H-saturated Ge(110) (one H bonded to each top Ge atom) after 4.4 HCl per nm² have been adsorbed, removal of one surface atom as GeCl2(g), surface unit cell of 1.36 nm² | r2SCAN+rVV10 (remark: not checked against measurements; a rebuilt layer, which a real surface needn't reach; an upper bound) | E_rem, lowest value among the sites found, any ligands sourced from the surface 1.10 eV